Calculated properties

Within transition-state theory on r²SCAN+rVV10, the reaction O-InMe2* + H → O-InMe* + CH4 (ligand's removal by a hydrogen atom; following O-H* + InMe3 → O-InMe2* + CH4; the grafted In is bonded to one O and one OH of the surface) on α-cristobalite SiO2(101) with 4.9 single silanols per nm² (1.63 nm² cell) (remark: not checked against measurements; a lower path may exist; an electron probably moves, or a bond changes, on adsorption; the surface has already gained unpaired spins) is found to have a common logarithm of the rate coefficient in s⁻¹ for reaction from the adsorbed state at T = 100 °C of 10.9, a common logarithm of the rate coefficient in s⁻¹ for reaction from the adsorbed state at T = 200 °C of 11.2, a common logarithm of the rate coefficient in s⁻¹ for reaction from the adsorbed state at T = 300 °C of 11.4 and a common logarithm of the rate coefficient in s⁻¹ for reaction from the adsorbed state at T = 400 °C of 11.5.